First-principles data

According to MACE-MPA-0 (machine-learned potential), Ag₅Ge₂ [R3̄m] has a bulk modulus of 72 GPa.
At the PET-OMAD-S (machine-learned potential) level, Ga₂In₅NAs₆ [R3m] shows a bulk modulus of 60 GPa.
At the DFT-PBE level, Pb₂RbAsBr₂ [P6̄m2] shows a bulk modulus of 26 GPa.
At the DFT-r2SCAN level, PbTlBr₃ [Pm3̄m] (cell parameters taken from KPbBr₃) shows a bulk modulus of 21 GPa.